Computed values

We ran r2SCAN meta-GGA on Ca2CdO2Cl2 (C2/m) and found that its NN Cd–O separation is 2.05 Å, its NN Ca–O separation is 2.25 Å and its NN Ca–Cl separation is 2.90 Å.
When C16H20Gd2O20S2 (P-1) is calculated with r2SCAN+rVV10, the opposite-spin valence band edge below the VBM is 0.01 eV and the spin splitting between the conduction band edges is 0.02 eV.
When CuF2O (C2/m) is calculated with r2SCAN+rVV10, the rigidity modulus is 13.8 GPa, the modulus of elasticity in tension is 35.8 GPa, the Poisson coefficient is 0.30, the theoretical density is 3.92 g/cc, the bulk modulus B is 20.0 GPa and the AU is 7.3.
We ran r2SCAN+rVV10 on AsBa2CuP (Pmmn) and found that its Re(ε) at 633 nm is 6.3 and its imaginary part of the relative permittivity at 633 nm is 6.1.
When Ge4InNi2Tm4 (C2/m) is calculated with r2SCAN meta-GGA, the NN Ni–Ge separation is 2.35 Å, the NN In–Ge separation is 2.81 Å and the NN Tm–Ge separation is 2.86 Å.
We ran r2SCAN+rVV10 on GdPSSe3 (P-1) and found that its conduction-band effective mass at 23° from [110] is 0.68 mₑ, its conduction-band effective mass at 27° from [1−1−1] is 0.87 mₑ and its electron effective mass at 23° from the c axis is 2.4 mₑ.
We ran r2SCAN meta-GGA on CaNiPdSi2 (I-4m2) and found that its R at λ = 450 nm is 41 %, its R at λ = 550 nm is 46 %, its R at λ = 633 nm is 55 % and its R at λ = 650 nm is 58 %.
When Cu2In5Zr4 (P2/m) is calculated with r2SCAN meta-GGA, the average atomic basin volume of zirconium from Bader analysis is 16.8 Å3, the average atomic basin volume of copper from Bader analysis is 17.1 Å3 and the average atomic basin volume of indium from Bader analysis is 24.7 Å3.